Simulation summary

[r2SCAN + SOC] monoclinic Sr₆SbP₃ (#11) (remark: The undoped crystal's own electrons and holes change the coefficient by 10 μV/K or more up to 10¹⁸ per cm³ at 900 K, and the second set's often at heavier doping and lower temperature too. Those values hang on the gap, and on giving electrons and holes the same relaxation time. r2SCAN usually makes a gap too narrow. HSE06 gives these bands a gap of 1.28 eV): σ/τ (undoped, best-conducting axis, 600 K) = 0.00041 ×10¹⁸ per Ω m s, σ/τ (undoped, best-conducting axis, 900 K) = 0.029 ×10¹⁸ per Ω m s, undoped electrical conductivity normalised by relaxation time τ (second principal axis, 600 K) = 4.4e-05 ×10¹⁸ per Ω m s, undoped electrical conductivity normalised by relaxation time τ (second principal axis, 900 K) = 0.0022 ×10¹⁸ per Ω m s, undoped σ/τ along the least conducting axis at 600 K = 3.7e-05 ×10¹⁸ per Ω m s, undoped σ/τ along the least conducting axis at 900 K = 0.0019 ×10¹⁸ per Ω m s
[r2SCAN + SOC] trigonal MgAl₂Si₂ (#164) (remark: The undoped crystal's own electrons and holes change the coefficient by 10 μV/K or more up to 10²¹ per cm³ at 300 K, up to 10²¹ at 600 K and up to 10²¹ at 900 K, and the second set's often at heavier doping and lower temperature too. Those values, of which some even have their sign reversed, hang on the overlap, and on giving electrons and holes the same relaxation time. r2SCAN can close a real gap. HSE06 gives these bands no gap): σaa/τ at zero doping and T = 300 K = 66 ×10¹⁸ per Ω m s, σaa/τ at zero doping and T = 600 K = 74 ×10¹⁸ per Ω m s, σaa/τ at zero doping and T = 900 K = 86 ×10¹⁸ per Ω m s, undoped conductivity σ along lattice vector c divided by scattering time τ at 300 K = 76 ×10¹⁸ per Ω m s, undoped conductivity σ along lattice vector c divided by scattering time τ at 600 K = 80 ×10¹⁸ per Ω m s, undoped conductivity σ along lattice vector c divided by scattering time τ at 900 K = 84 ×10¹⁸ per Ω m s